crystal  symmetry  theory  result
Sn2(OH)2Cl6·5H2O  C2/c  r2SCAN+rVV10 shifted to the HSE06 gap  zero-frequency electronic refractive index 1.65; electronic dielectric constant 2.74; RI at 589 nm 1.68; zero-frequency electronic birefringence Δn(0) 0.035; Δn at 589 nm 0.038; Abbe's number 41
MoCrSi4  P4/mmm  r2SCAN  ρλ along the worst axis 98.9 ×10⁻¹⁶ Ω m²
C12H10Cl2N6O8  P-1  r2SCAN+rVV10 shifted to the HSE06 gap  zero-frequency electronic refractive index 1.77; electronic dielectric constant 3.14; RI at 589 nm 1.83; zero-frequency electronic birefringence Δn(0) 0.429; Δn at 589 nm 0.497; Abbe's number 15
Ti2TeS2  P2_1/m  r2SCAN  Ti 3d projected DOS at the Fermi level (states/eV per Ti atom) 0.17; Te 5s projected DOS at the Fermi level (states/eV per Te atom) 0.001; Te 5p projected DOS at the Fermi level (states/eV per Te atom) 0.026; S 3p projected DOS at the Fermi level (states/eV per S atom) 0.012
Sr2MnScO6  Fm-3m  r2SCAN+U  fractional change in magnetic moment per fractional change in volume 0.18; bulk modulus 162 GPa
Li3Tb2TmSe6  C2/m  r2SCAN  effective electron mass in the a direction 0.41 m_0; electron effective mass along [010] 0.41 m_0; out-of-plane (⊥ ab) electron effective mass m* 0.54 m_0
CaV2(HPO4)(PO4)2  P21/c  r2SCAN+U  heat of formation -2.62 eV per atom
SrZnGe3  I4mm  r2SCAN  ħω_p 6.44 eV; root-mean-square Fermi velocity 10.5 ×10⁵ m/s; electrical resistivity times electron MFP 13.5 ×10⁻¹⁶ Ω m²; minimum plasma frequency 2.30 eV; maximum plasma energy ħω_p 7.71 eV; resistivity × MFP along the best axis 9.62 ×10⁻¹⁶ Ω m²